| Formula | System | Theory | Remark | TS distance between the two H atoms that become bonded [Å] | Transition-state interatomic distance of the Si–H bond broken in the reaction, smaller of two values [Å] | TS bond length of the longer of the two Si–H bonds that are cleaved [Å] | Lower bound on the imaginary vibrational wavenumber of the transition state [cm⁻¹] |
|---|---|---|---|---|---|---|---|
| otherwise clean Si0.5Ge0.5(001) 2×1 surface | reaction H* + H* → H2(g) (recombinative desorption) at the two atoms of one dimer (Si-H and Si-H), 2.46 nm² surface cell | r²SCAN+rVV10 | one random arrangement of the alloy | 0.99 | 1.67 | 2.03 | 892 |